DFT results

BaIr4Sn6 [I-42m] / r2SCAN / absolute value of the nuclear quadrupole coupling constant of iridium: 178 MHz / highest NQR transition frequency for Ir: 91.0 MHz